{"compound": "Mg2 Te3 Zn1", "space_group": "Cc", "method": "r2SCAN+rVV10", "B0 [GPa]": 42}
{"compound": "Ag1 Al1 Mo2 O8", "space_group": "C2/c", "method": "r2SCAN", "dNN(Mo–O) [Å]": 1.72, "dNN(Al–O) [Å]": 1.88, "dNN(Ag–O) [Å]": 2.35}
{"compound": "C16H16ClMnN2O3", "space_group": "P2_1", "method": "r2SCAN+rVV10 shifted to the HSE06 gap", "refractive index extrapolated to infinite wavelength": 1.83, "high-frequency dielectric constant": 3.36, "RI at 589 nm": 1.90, "static electronic birefringence": 0.391, "589 nm birefringence": 0.444, "V-number": 17}
{"compound": "F6 Ni1 Ti1", "space_group": "R-3", "method": "r2SCAN+U", "antiferromagnetic transition temperature [K]": 4.9, "TMF [K]": 6.5, "Weiss temperature [K]": -7.3, "magnon bandwidth W [meV]": 1.8, "highest magnon speed [km s⁻¹]": 1.1}
{"compound": "Co3 Ir7", "space_group": "C2/m", "method": "r2SCAN", "net magnetization [Bohr magnetons per atom]": 0.0}
{"compound": "Ag1 La2 Y2", "space_group": "I4/mmm", "method": "r2SCAN", "spontaneous magnetization [T]": 0.094, "spin polarisation P(EF) [%]": 28}
{"compound": "Br6 Cr1 Cs2 K1", "space_group": "Fm-3m", "method": "r2SCAN+U+rVV10", "maximum sphere-projected spin moment [μB]": 2.89}
{"compound": "C7H5NO4", "space_group": "P-1", "method": "r2SCAN+rVV10 shifted to the HSE06 gap", "energy at which direct absorption first reaches 1 per micrometre [eV]": 4.03, "calculated absorption onset relative to the band gap [eV]": 0.22, "energy at which direct absorption first reaches 10 per micrometre [eV]": 4.05, "589 nm absorption coefficient due to k-conserving transitions [per μm]": 0.00, "ideal PCE at 0.5 μm absorber thickness (direct transitions only) [%]": 0.0}
{"compound": "Y5SnBi4", "space_group": "I4/m", "method": "r2SCAN+rVV10", "elastic stiffness C16 [GPa]": 21.3}
{"compound": "Rb3Ce3HfS8", "space_group": "R-3m", "method": "r2SCAN+rVV10", "absolute value of the nuclear quadrupole coupling constant of hafnium [MHz]": 226, "maximum hafnium nuclear quadrupole resonance (NQR) frequency [MHz]": 48.4}
{"compound": "Ir2 Rh1 Sn3 Y3", "space_group": "P-62m", "method": "r2SCAN", "density of states at the Fermi energy [per eV per atom]": 0.50}
{"compound": "F7 Sm1 Zr1", "space_group": "P2_1", "method": "r2SCAN", "elastic stiffness C11 [GPa]": 92.2, "elastic stiffness C12 [GPa]": 56.0, "elastic stiffness C13 [GPa]": 24.6, "elastic stiffness C22 [GPa]": 65.6, "elastic stiffness C23 [GPa]": 16.8, "elastic stiffness C33 [GPa]": 132}
{"compound": "BaCu2GeSe4", "space_group": "P3121", "method": "r2SCAN+rVV10", "energy separation between the two highest valence bands [eV]": 0.00}
{"compound": "EuBr3·6H2O", "space_group": "P2/c", "method": "r2SCAN+rVV10", "effective density of states in the valence band at room temperature [cm^-3]": 3.6e+20, "VB1–VB2 splitting in the spin channel of the VBM [eV]": 0.00, "energy offset to the valence-band maximum of the other spin channel [eV]": 0.07}
{"compound": "SrTl2Po2", "space_group": "R-3m", "method": "r2SCAN+rVV10", "ΔE_hull [meV atom⁻¹]": 20, "cohesive energy (E_coh) [eV/atom]": 3.13, "crystal density [g/cm^3]": 8.04, "formation energy per atom including spin-orbit coupling [eV/atom]": -0.730}
{"compound": "Na2 Pb1 S4 U1", "space_group": "P2/m", "method": "r2SCAN shifted to the HSE06 gap", "calculated absorption onset relative to the band gap [eV]": 0.23, "energy at which direct absorption first reaches 10 per micrometre [eV]": 3.04, "589 nm absorption coefficient due to k-conserving transitions [per μm]": 0.00, "ideal PCE at 0.5 μm absorber thickness (direct transitions only) [%]": 9.5}
{"compound": "Cu2 Y3", "space_group": "P4/mbm", "method": "r2SCAN", "cell volume per atom [Å³/atom]": 24}
{"compound": "BaPd3Rh4O12", "space_group": "Im-3", "method": "HSE06", "calculated energy gap for one spin direction [eV]": 1.99}
{"compound": "Mn(NH3)2Cl2", "space_group": "C2/m", "method": "r2SCAN+U+rVV10", "average Bader charge of Mn [e]": 1.47, "average Bader charge of N [e]": -1.21, "average Bader charge of H [e]": 0.42, "average Bader charge of Cl [e]": -0.78}
{"compound": "Ag1 Ga3 Zr3", "space_group": "C2/m", "method": "r2SCAN", "Vzz(Ag) [×10²¹ V/m²]": 5.41, "Ag quadrupolar asymmetry parameter ηQ": 0.96}
{"compound": "SnSeCl", "space_group": "P-1", "method": "r2SCAN+rVV10", "cell volume per atom [Å³/atom]": 32}
{"compound": "Mg1 O6 Rh1 Te1", "space_group": "P-31c", "method": "r2SCAN", "size of the spin moment per rhodium atom with spin-orbit interaction included [μB]": 0.44, "total spin magnetic moment with spin-orbit coupling [μB per formula unit]": 0.98}
{"compound": "CaCuSn4", "space_group": "Cmcm", "method": "r2SCAN", "absorptive part of the interband relative permittivity at 3 eV": 13, "absorptive part of the interband relative permittivity at 5 eV": 4.8}
{"compound": "Co2 Ga2 Ir2 Mn1 Ti1", "space_group": "P-4m2", "method": "r2SCAN", "spontaneous magnetization [T]": 0.57, "spin polarisation P(EF) [%]": 46}